Simulation summary

According to G0W0@r2SCAN, plus r2SCAN's shift by spin-orbit coupling, Na2ZnGe2S6 (Cc) (on the r2SCAN structure) has a calculated bandgap of 4.2 eV. Measurements on it find a band gap of 3.25 eV.